[r2SCAN+rVV10] 0.25 ML O(hcp)/Ru(0001)-(2×2), C atom (bonded to H and 2 C) of intact adsorbed Pt(MeCp)Me3, adsorbed at an areal density of 0.99/nm² (remark: partly dissociated, with a bond stretched by over 18%): height above the adsorbate-free surface's top heavy atom = 2.6 Å
[r2SCAN+rVV10] Si0.5Ge0.5(100), with OH on each dimer's Si and H on its Ge, on alternate sides of the row, Xe atom (no bond to the surface) of reacted XeF2 (split into Xe (with no bond to the surface), F (on Ge) and F (on Si)), coverage 0.82 per nm² (remark: one random arrangement of the alloy; other products may be lower): height above the adsorbate-free surface's top heavy atom = 2.3 Å
[r2SCAN+rVV10] Pt(111) surface with a 1/4 ML (2×2) oxygen overlayer in fcc hollow sites, O atom (in C9H9O3Ru; bonded to C; O-C 1.14 Å) of the adsorbed product of the step Ru(dmbd)(CO)3 → C9H9O3Ru* + H* (Ru(dmbd)(CO)3 dissociates at a C-H bond of one of the diene's methyls; dmbd = 2,3-dimethylbutadiene), adsorbed at an areal density of 0.94/nm² (remark: the program warned about the relaxation's electronic state; the product may have lower forms): height above the adsorbate-free surface's top heavy atom = 3.4 Å
[r2SCAN+rVV10] pristine monoclinic HfO2(-111), F atom (bonded to Si, and to Hf of the surface; F-Si 1.80 Å, F-surface Hf 2.19 Å) of intact adsorbed SiF4, adsorbed at an areal density of 0.76/nm² (remark: at best metastable, as a reacted form is lower): height above the adsorbate-free surface's top heavy atom = 1.2 Å
[r2SCAN+rVV10] clean β-Si3N4(0001) surface, O atom (in C12H9Co2O6; bonded to C, and to Si of the surface; O-C 1.23 Å, O-surface Si 1.74 Å) of reacted dicobalt hexacarbonyl tert-butylacetylene (split into C12H9Co2O6 (on N and Si) and H (on N)), adsorbed at an areal density of 0.67/nm² (remark: the surface is metastable, as it has a lower form; other products may be lower): height above the adsorbate-free surface's top heavy atom = 1.2 Å